DFT results

* a-HfO2 with an OH site density of 6.7 sites/nm², reaction O-H* + MoO2Cl2 → O-MoO2Cl* + HCl at a full inhibitor layer of bis(dimethylamino)dimethylsilane (bound by SiMe2(NMe2)2 + H* → SiC4H12N* + C2H7N; 1.7 per nm²), less one molecule per cell,, 1.19 nm² surface unit cell, gas-phase pressure of 10 Pa: transition-state theory on HSE06-D3(BJ)//r²SCAN+rVV10 (remark: not checked against measurements; a lower path may exist; from a constrained structure, not a true saddle; includes a rearrangement of the surface; one patch of a glass that a learned potential made; the top may be a constrained point on the way into the layer; with estimated vibrations) Arrhenius activation energy Ea with the adsorbed state as initial state, T = 400 °C 0.76 eV, log10 of the surface reaction rate constant relative to the adsorbed state, k in s⁻¹, T = 400 °C 7.5, log10 of the rate constant of the reverse reaction in s⁻¹ at 400 °C 8.9, log10 of the reaction probability per impingement at T = 400 °C 0.0